DFT results

| compound | symmetry | system | functional | remark | result |
|---|---|---|---|---|---|
| one Si atom on free-standing graphene with a divacancy whose 4 rim atoms are replaced by N | - | where it lands | r2SCAN+rVV10 | - | distance from the midplane of the sheet 0.46 Å; net Bader charge of silicon 2.26 e; local magnetic moment of Si (PAW sphere) 0.22 Bohr magnetons; d_min(guest Si–sheet N) 1.89 Å; maximum atomic displacement in the sheet 0.24 Å |
| amorphous indium gallium zinc oxide with an atomic ratio of In:Ga:Zn = 2:3:1 | - | O atom (bonded to 2 In and 1 Ga; 3.45 Å from the defect) at interstitial H (charge -1; as a hydroxyl; nearest metals Ga at 2.5 Å, In at 2.7 Å, In at 2.8 Å, In at 3.0 Å and Ga at 3.0 Å) | DFT-r2SCAN | such values missed their lab check; a learned potential made the glass; it may ionize in a larger cell; metals trap two of the electrons, and in HSE06 such forms are almost never as stable as charge +1 | electric quadrupole coupling constant C_Q of the O-17 nucleus 5.46 MHz; EFG tensor asymmetry 0.19 |
| Hf0.5Zr0.5O2:Mg (Pca2₁, 6.25% cation-site substitution, 3.12% of O sites vacant for charge balance) | - | Hf15Zr15Mg2O62 SQS supercell, one configuration, matched to the polar phase's (111) plane at 0% biaxial strain, own lowest-energy orientation | HSE06 on r2SCAN+rVV10 geometries | not checked against measurements | theoretical band gap (counting any defect levels) 5.38 eV |
| reaction Si3H8* → SiH3SiH2SiH2* + H* on Si-terminated IrSi(011) (axes b < a < c) precovered with 4.4 PF3 per nm² | - | A = 1.57 nm² | RPBE//rev-vdW-DF2 | not checked against measurements | surface reaction energy ΔE, each adsorbate in its own cell 0.67 eV |
| chd* → cyclo[CH2CHCHCHCHCH]* + H* on Ru(0001) with 5.9 CH3 nm⁻² preadsorbed | - | 1.02 nm² cell, chd: 1,3-cyclohexadiene | optB88-vdW//rev-vdW-DF2 | the same calculation in rev-vdW-DF2 missed its lab check on clean surfaces' barriers | transition-state energy relative to the adsorbed reactant 0.36 eV; transition-state destabilization relative to the clean surface, both energies referenced to the gas (positive = less stable) 1.20 eV |
| reaction Si2H6* → 2 SiH3* on Si-terminated NiSi2(111) precovered with 15.6 Ni per nm² | - | A = 1.15 nm² | r2SCAN+rVV10//rev-vdW-DF2 | not checked against measurements; the surface itself rearranges; an adsorbate has partly split | surface reaction energy ΔE, each adsorbate in its own cell -1.05 eV |
| N_O in amorphous In-Ga-Zn-O (In:Ga:Zn = 2:2:1) | - | in place of an O atom that had two Ga neighbors at 1.85 and 1.86 Å and one In neighbor at 2.25 Å | HISS | a learned potential made the glass; not checked against measurements, and a related check on crystals missed; a single hole may be bound too weakly; one site in one model | (+/0) charge transition level below the CBM 1.32 eV; (+/0) charge transition level above the VBM 2.06 eV |
| Pt | Fm-3m | P on Pt's site at the 1/2⟨110⟩ 60° dislocation, Burgers vector 1/2⟨110⟩, line along ⟨110⟩, glide plane (111), one defect per 8.3 Å of line | r2SCAN on PBEsol geometries | this method missed its lab check in other metals | defect–dislocation interaction energy, with attraction counted as positive 1.80 eV |
| reaction Si(OSiH3)2F-OSiH3 + HO2⁻ (aq, Si-O cleavage, anion O-O bond kept, SiO2 cluster model) | - | 3 additional explicit water molecules, 1 M etchant, associative mechanism | ωB97M-V/SMD//B3LYP-D4 | this method missed its lab check; another of the molecules may react from a side branch more easily | effective activation Gibbs energy at 25 °C (maximum rise above the lowest preceding minimum, reactants included) 67.6 kJ/mol; log10 of the Eyring rate constant per bond (s⁻¹) at 25 °C and 1 M etchant 1.0 |
| amorphous Ga-Zn oxide (Ga:Zn = 5:1) | - | O atom (of a hydroxyl; neighbours Ga at 1.99 Å (which has 5 O), Zn at 2.09 Å (5 O); H at 0.974 Å; 0.97 Å from the defect) at interstitial H (charge -1; as a hydroxyl; nearest metals Ga at 2.5 Å, Ga at 2.5 Å, Ga at 2.5 Å, Zn at 2.6 Å and Ga at 3.2 Å) | LAK ΔSCF on r2SCAN geometries | a learned potential made the glass; metals trap two of the electrons; without the cell's charged background, about 0.2 eV higher per unit of positive charge | O 1s XPS binding energy shift vs. the mean over O atoms in the defect-free film 0.72 eV |
| quartz (O2Si) | P3221 | tin–fluorine defect pair (Sn(Si)–F(i)), minimum-energy configuration at every charge state | DFT-HSE06 | not checked against measurements | relaxation volume in charge state -1 with the Fermi level at the valence band maximum 40.2 Å^3; defect relaxation volume in charge state -1 at EF = E_CBM 23.4 Å^3; sensitivity of the defect formation energy to biaxial tensile strain in the (001) plane, charge state -1, electron chemical potential at the VBM -199 meV/%; dE_f/dε for uniaxial stress ∥ [100] (ε > 0 in tension, q = -1, EF = E_VBM, min. over orientations) -133 meV/%; strain coefficient of the formation energy (tension positive) for uniaxial loading along [100] with free lateral relaxation, most positive over orientations, charge -1, Fermi level at EV -74 meV/% |
| In-Ga-O in the amorphous phase (In:Ga at. ratio 1:5) | - | O atom (bonded to 2 In and 1 Ga at 1.88 to 2.15 Å), pristine structure from quench run 3 | r2SCAN with semicore states | such values missed their lab check; a learned potential made the glass | electric quadrupole coupling constant C_Q of the O-17 nucleus 5.48 MHz |
| chlorinated α-Al2O3(0001), with 5.1 terminal Cl and 5.1 bridging OH per nm² | - | recoil ejection of AlCl from the surface, kick along the outward normal to the group fragment of 1 Al and 1 Cl as a whole, which has 3 Al-O bonds to the surface and whose Al lies 2.09 Å below the highest atom, 1.37 nm² cell at 0 K, one trajectory after a recoil of 20.64 eV | r2SCAN molecular dynamics | - | kinetic energy of the fragment of 1 Al and 1 Cl along the normal (at 65.26 fs) 5.44 eV |
| RuSi | Pm-3m | He trapped at a vacancy of Ru | PBEsol on rescaled r2SCAN geometries | not checked against measurements | common logarithm of the vacancy content per matrix atom that puts half of the He in He–vacancy complexes at 100 °C -58.4; common logarithm of the vacancy content per matrix atom that puts half of the He in He–vacancy complexes at 400 °C -32.1; common logarithm of the vacancy content per matrix atom that puts half of the He in He–vacancy complexes at 800 °C -19.9 |
| Si0.5Ge0.5(100) decorated with OH on each dimer's Si atom and H on its Ge atom, zigzag along the row | - | band of the rock of CH3 bonded to N (the 3rd highest in wavenumber of 3 such; 6 modes per cell) at the reacting site after the step O-H* + Hf(NMe2)4 → O-Hf(NMe2)3* + HNMe2, simulation cell of 1.2 nm² | DFT-PBEsol | not checked against measurements; one random arrangement of the alloy; the product may have lower forms; rough, from few k-points | in-plane IR intensity per cell (x + y) 5.4 km/mol |
| Al4AsSb3 | P-43m | zirconium-on-aluminum substitution (ZrAl), alloy with ordered site occupancies | r2SCAN+rVV10 with HSE06 band edges | a further charge may be stable; this method missed its lab check | maximum stable charge state, q_max 1 e; lowest stable charge state q 0.00 e |